First-principles data

Formula & Symmetry & System & Method & Remark & Nearest-neighbor Si-Sb distance (charge state 0) [Å] & Si displacement from the ideal lattice site, charge state 0 [Å] & Nearest-neighbor Si-Sb distance (charge state -1) [Å] & Si displacement from the ideal lattice site, charge state -1 [Å] \\
\hline
AlSb & F-43m & Si on Al's site & r2SCAN+rVV10 & this charge state isn't settled & 2.65 & 0.10 & 2.66 & 1.75 \\